Computed values

r²SCAN+rVV10 run on Au(100) slab, initially bare, with H surface coverage of 3.0 atoms per square nanometre, simulation cell with a 1.34 nm² cross-section parallel to the surface (remark: from a provisional projection) finished: mean ICOHP of the intact back bonds to Au before the modification (surface Au bonded to 1 H of the added atoms) = -0.71 eV, mean ICOHP of the intact back bonds to Au after the modification (surface Au bonded to 1 H of the added atoms) = -0.64 eV